## YCr2AlO6 (space group R3), R3 order with 12% unlike pairs
HSEsol results
remark: not the ground state; doubtful: it includes the strain energy of another functional's geometry
configurational energy relative to the ordered R3 structure containing 100% unlike pairs: -3.205 meV/atom

## C$_{18}$H$_{10}$Cl$_2$O$_2$S$_2$ (space group P$\bar{1}$), uniaxial [100] strain of +1.5%, laterally clamped
r2SCAN results
directionally averaged hole effective mass (harmonic mean): 6.181 m0

## Cu$_2$MgSnS$_2$Se$_2$ (space group C2)
PET-OMAD-S (machine-learned potential) results
ΔE$_f$: -0.6 eV atom⁻¹

## Ta$_3$Ru$_4$Cu (space group Pmmm)
MACE-MPA-0 (machine-learned potential) results
bulk modulus B: 257 GPa